| crystal | method | remark | log10 of the rate constant for desorption in s⁻¹ at 200 °C | log10 of the rate constant for desorption in s⁻¹ at 300 °C | log10 of the rate constant for desorption in s⁻¹ at 400 °C |
|---|---|---|---|---|---|
| SiF2I2 adsorbed on Ru/Si-terminated CsCl-type RuSi(110) | detailed balance with unit sticking on r2SCAN+rVV10//rev-vdW-DF2 | the same calculation in rev-vdW-DF2 missed its lab check on binding energies; an adsorbed state has a lower form, perhaps behind a barrier | 7.4 | 9.0 | 10.1 |
| NH3* on Rh(111) | detailed balance with unit sticking on rev-vdW-DF2 | this method missed its lab check on binding energies | 4.3 | 6.2 | 7.5 |